Bi₇Sb₂₄Se₄₈V in Cm, no. 8 / r2SCAN+rVV10 / density: 6.04 g/cm³ / energy above competing phases: 37 meV/atom / cohesive energy: 3.05 eV/atom
GeHg₂O₄ in Pnma, no. 62 / r2SCAN meta-GGA / density: 7.52 g/cm³ / energy above competing phases: 98 meV/atom / cohesive energy: 3.22 eV/atom
skutterudite As₃Co in Im3̄, no. 204 / r2SCAN meta-GGA / density: 6.83 g/cm³ / energy above competing phases: -77 meV/atom / cohesive energy: 3.62 eV/atom [expt.: density = 6.5 g/cm³ (cubic)]
SnTaTi₂ in Fm3̄m, no. 225 / r2SCAN meta-GGA / density: 9.21 g/cm³ / energy above competing phases: 83 meV/atom / cohesive energy: 5.33 eV/atom / states at Fermi level: 0.90 per eV per atom
ThCr2Si2-type BaP₂Zn₂ / r2SCAN meta-GGA / density: 5.15 g/cm³ / energy above competing phases: 25 meV/atom / cohesive energy: 3.17 eV/atom
Cu₃Te₃Y in R3̄, no. 148 / r2SCAN+rVV10 / density: 6.71 g/cm³ / energy above competing phases: 44 meV/atom / cohesive energy: 4.06 eV/atom [expt.: Cu3Te3Y (trigonal, P-3): density = 6.4 g/cm³ (directly measured, not X-ray)]
BO₃Tl₃ in P6₃/m, no. 176 / r2SCAN meta-GGA / density: 7.94 g/cm³ / energy above competing phases: -44 meV/atom / cohesive energy: 4.45 eV/atom
Mn₂Ta in Cm, no. 8, no spin / r2SCAN meta-GGA / density: 12.45 g/cm³ / cohesive energy: 4.66 eV/atom / states at Fermi level: 1.385 per eV per atom